{"formula": "a-InGaZnO4 model prepared by cooling at 270 K/ps", "case": "In atom (bonded to 5 O at 2.02 to 2.32 Å), defect-free, melt-quenched sample 6", "xc": "LAK on r²SCAN geometries", "remark": "such values missed their lab check, which had only other elements; a learned potential made the glass", "¹¹⁵In nuclear quadrupole coupling constant (C_Q) [MHz]": 215}
{"formula": "surface reaction SiI2N(CH3)2_ads → N(CH3)2_ads + SiI2_ads on Mo3Si(110), Si termination", "xc": "r²SCAN+rVV10//rev-vdW-DF2", "remark": "the same calculation in rev-vdW-DF2 missed its lab check", "activation energy from the adsorbed reactant [eV]": 0.75}
{"formula": "AlH3Br(ads) → AlH2Br(ads) + H(ads) on Al-terminated Al3Ta(110)", "xc": "r²SCAN+rVV10//rev-vdW-DF2", "remark": "the same calculation in rev-vdW-DF2 missed its lab check", "activation energy from the adsorbed reactant [eV]": 0.24}
{"formula": "the aqueous cleavage of the Si-H bond of SiH(SiH3)2-H (a cluster model of silicon) by HO2⁻ (keeping its O-O bond)", "case": "3 further explicit waters, etchant at 1 mol/L, associative path", "xc": "PBE0-D3(BJ)/SMD//B3LYP-D4", "remark": "this method missed its lab check", "Gibbs free energy of association of the separated reactants into the reactant complex at 25 °C [kJ mol⁻¹]": 26.9, "ΔG‡(TS1) vs. separated reactants (Si–O formation, 25 °C) [kJ mol⁻¹]": 33.6, "G(adduct intermediate) − G(separated reactants) at 25 °C [kJ mol⁻¹]": 26.0, "free energy of the second transition state (Si–H bond breaking and hydrogen transfer) with respect to the isolated reactants at 25 °C [kJ mol⁻¹]": 65.6, "ΔGPC relative to isolated reactants (T = 25 °C) [kJ mol⁻¹]": -22.3}
{"formula": "bare β-Si3N4 (0001) surface", "case": "B atom (in BCl2; bonded to 2 Cl, and to N of the surface) of reacted BCl3 (split into BCl2 (on N and Si) and Cl (on Si)), θ = 0.67 nm⁻²", "xc": "r²SCAN ΔSCF on r²SCAN+rVV10 geometries", "remark": "its lab check passed, but had no case like this; the surface is metastable, as it has a lower form; other products may be lower; less sure, as electrons probably drifted into a level that the hole pulls down", "BE(B 1s) relative to E_vac of the surface prior to adsorption (single-line experimental calibration) [eV]": 198.70}
{"formula": "monoclinic ordered Ga0.125Al0.875N", "sg": "No. 8", "case": "point defect Ni_i, alloy with ordered site occupancies", "xc": "HSE06", "shortest Ni–N bond length, q = +2 [Å]": 2.05, "shortest Ni–N bond length, q = +1 [Å]": 1.95, "shortest Ni–N bond length, q = 0 [Å]": 1.89, "shortest Ni–N bond length, q = -2 [Å]": 1.84}
{"formula": "methylated amorphous SiO2 with 2.8 Si-CH3/nm² and 1.4 OH/nm² (model of SiOCH)", "case": "reaction O-H* + Mo(C6H6)2 → O-Mo(C6H6)(C6H6·H)*, surface cell area 1.45 nm², p = 10 Pa", "xc": "transition-state theory on HSE06-D3(BJ)//r²SCAN+rVV10", "remark": "r2SCAN+rVV10 missed its lab check on sticking probabilities; a lower path may exist; one patch of a glass that a learned potential made; the slab may have a lower form", "Arrhenius Ea of the reaction from the adsorbed state at 250 °C [eV]": 1.50, "log10(k/s⁻¹) from the adsorbed state at 250 °C": -2.3, "log10(k_rev/s⁻¹) at 250 °C": 3.0}
{"formula": "electron-impact ion-pair formation from gas-phase InCl3(NH3) giving InCl2(NH3)⁺ and Cl⁻", "xc": "B2GP-PLYP-D3(BJ)//ωB97X-D3(BJ)", "remark": "not checked against measurements", "minimum energy thermochemically required for the reaction at 0 K [eV]": 7.45}
{"formula": "amorphous In-Ga-Zn oxide (In:Ga:Zn = 2:1:1)", "case": "O atom (bonded to 2 In and 1 Zn at 1.96 to 2.10 Å), defect-free, quenched sample 2", "xc": "HSE06 on r²SCAN geometries", "remark": "such values missed their lab check; a learned potential made the glass", "oxygen-17 quadrupolar coupling C_Q [MHz]": 2.98}
{"formula": "elementary step CH2CH(CH)O* + O* → CHCH(CH)O* + OH* on Ir(211)", "xc": "r²SCAN+rVV10//rev-vdW-DF2", "remark": "not checked against measurements", "surface reaction energy ΔE, each adsorbate in its own cell [eV]": -0.15}
{"formula": "pristine (010) facet of Pnma NiSi (smallest lattice constant b)", "case": "O atom (bonded to C) of intact adsorbed CO, θ = 0.89 nm⁻²", "xc": "RPBE ΔSCF on r²SCAN+rVV10 geometries", "remark": "its lab check passed, but had no case like this; the thin slab distorts; the surface is metastable, as it has a lower form", "O 1s binding energy (referenced to the Fermi level, calibrated to one measured line) [eV]": 532.71}
{"formula": "MFM capacitor at V = 0 (film: Pca21 Hf0.5Zr0.5O2 (111), both electrodes: Ru (0001))", "case": "6 cation planes thick, ordered alloy, at -1% biaxial strain, hcp Ru strained to fit the film, abrupt single-domain model, polarization counted from cubic fluorite", "xc": "TASK on r²SCAN+rVV10 geometries", "remark": "not checked against measurements", "out-of-plane electric field in the film (negative when opposite to the polarization) [MV/cm]": 1.7}
{"formula": "amorphous HfO2 with 6.7 OH per nm²", "case": "reaction [C4H9S]* + MoO2Cl2 → Cl* + [C4H9S]MoO2Cl at a full inhibitor layer of butanethiol (bound by BuSH + OH* → C4H9S* + H2O; 3.3 per nm²), less one molecule per cell,, 1.19 nm² cell", "xc": "ωB97M-V//r²SCAN+rVV10", "remark": "not checked against measurements; one patch of a glass that a learned potential made", "reaction energy from the separated reactants to the adsorbed products [eV]": -1.02, "ΔE_rxn (separated reactants → separated products) [eV]": 0.22}
{"formula": "gas-phase dissociation Ta(NEt)H3 → Ta(NEt)H2 + H", "xc": "B2GP-PLYP-D3(BJ)//ωB97X-D3(BJ)", "remark": "not checked against measurements", "bond cleavage energy at 0 K [eV]": 3.39}
{"formula": "gaseous FeI2", "case": "name: iron diiodide", "xc": "ωB97M-V//ωB97X-D3(BJ)", "remark": "not checked against measurements; unsure, as CCSD(T) disagrees", "IP_vert [eV]": 9.60}
{"formula": "initially bare Al(110), after adsorbing 17.8 H per nm²", "case": "removal of one surface atom as AlH3(g), 0.90 nm² cell", "xc": "r²SCAN+rVV10", "remark": "not checked against measurements; a rebuilt layer, which a real surface needn't reach; an upper bound", "removal energy of the most easily removed site found, with surface species providing any ligands [eV]": 2.14}